Within DFT-r2SCAN, a BaAl3Sn(001) slab (space group I4mm) is found to have a surface energy of 0.68 J/m².

Within DFT-r2SCAN, a TiWSi(210) slab (space group Pnma) is found to have a work function of 4.64 eV.

Within r2SCAN+rVV10, for its lowest face, CoSn3 (space group Cmce) is found to have a surface energy of 0.70 J/m² and a work function of 4.37 eV.

La3TiO6 (space group Cmc21) was studied in DFT-HSE06, where its computed least direct gap equals 1.65 eV, its density equals 5.81 g/cm³ and its energy above competing phases equals 68 meV/atom.

Within r2SCAN+rVV10, ZrCoGa (space group P-62m) is found to have a shear modulus of 75 GPa and a Young's modulus of 192 GPa.

pyrite-type MgTe2 was studied in DFT-HSE06, where its magnetic moment equals 0.00 μB per atom.

NiSiO3 (space group R-3) was studied in r2SCAN+U+rVV10, where its largest atomic moment equals 1.69 μB, its magnetisation equals 0.00 T and its lead of parallel spins over the best other order equals -3 meV per magnetic atom.

Within DFT-r2SCAN, an AgIn2AsSe2(33-1) slab (space group Cc) is found to have a surface energy of 0.43 J/m².

a HfTi2Ge(010) slab (space group Cmcm) was studied in DFT-r2SCAN, where its surface energy equals 1.89 J/m².

Within r2SCAN+rVV10, the (10-10) surface of NiAgSn2 (space group P-3m1) (no spin) is found to have a surface energy of 1.19 J/m².

ZnGeSbAs (space group Cc) was studied in r2SCAN+rVV10, where its density equals 5.55 g/cm³, its energy above competing phases equals 22 meV/atom and its cohesive energy equals 3.01 eV/atom.

PdSeO4 (space group C2/c) was studied in the study of doping limits (r2SCAN, against HSE06's band edges), where its n-type doping limit below the conduction-band bottom equals 1.03 eV.